Task: estimate the r2SCAN result for Pd6In2Si (P-62m).
Answer: atomic volume 16.0 Å³ per atom

Task: estimate the r2SCAN result for Mn2O(CN2) (C2).
Answer: decomposition energy (negative if stable) 67 meV atom⁻¹

Task: estimate the r2SCAN result for Au2PtRb2 (Cmcm).
Answer: formation energy -0.21 eV per atom

Q: What does r2SCAN give for Li7B2N7 (Cm)?
A: The atomic volume is 11.2 Å³ per atom.